rSCAN gives Al5Mg7Sr (Cm) a density of states within about 0.4 eV of the Fermi level of 0.369 states/eV per atom.

DFT (r2SCAN) predicts that the neutral point defect V_Si (site 2 of 4) in ordered Sn0.6Si0.4 (Cm) (30-atom cell) has a density of states within about 0.4 eV of the Fermi level of 0.232 states/eV per atom.

AM05 gives ZrP (zirconium monophosphide) (R3m) a density of states within about 0.4 eV of the Fermi level of 0.287 states/eV per atom.

r²SCAN+SOC predicts that Si7C5Ge2 (Imm2) has a density of states within about 0.4 eV of the Fermi level of 0.116 states/eV per atom.

vdW-DF-C09 gives Al8Cu2Co (C2/m) a density of states within about 0.4 eV of the Fermi level of 0.314 states/eV per atom.

r²SCAN+SOC gives the point defect Sc_Ca in GaCaSrSi (Amm2) (1 in 7) a density of states within about 0.4 eV of the Fermi level of 0.351 states/eV per atom.

hybrid DFT (HSE06) gives the point defect Pb_Ga (8-fold site) in Ga3PdPt4La2 (C222) (1 in 9) a density of states within about 0.4 eV of the Fermi level of 0.364 states/eV per atom.

In the lab, Fe5Ge3 (B8_2, P63/mmc) shows an ordered moment of 1.9 μB (for Fe, 0 K, 2d site). HSEsol gives Fe5Ge3 (P63/mcm) (remark: doubtful: the cells may be in different spin or electronic states, so their differences needn't come from the stated change) a density of states within about 0.4 eV of the Fermi level of 0.337 states/eV per atom, a spin polarisation near the Fermi level of -41.77 % and a largest spin moment on one atom of 2.709 μB.

r²SCAN+rVV10 predicts that the point defect Cr_Fe in tetrataenite (FeNi) (1 in 16) has a density of states within about 0.4 eV of the Fermi level of 0.702 states/eV per atom, a spin polarisation near the Fermi level of -40.00 %, a net spin moment of the cell of 55.88 μB and a largest spin moment on one atom of 2.996 μB.

DFT (r2SCAN) predicts that ZnPt7Ca2P3 (I-4m2) has a density of states within about 0.4 eV of the Fermi level of 0.306 states/eV per atom.

DFT (r2SCAN) gives Br substituting for Te (site 2 of 7) in HfPd3Te7Se (P3m1) (1 in 21) a density of states within about 0.4 eV of the Fermi level of 0.392 states/eV per atom.

SG4 predicts that the point defect Ni_Pd in PdV7 (I4/mmm) (1 in 4) has a density of states within about 0.4 eV of the Fermi level of 1.102 states/eV per atom.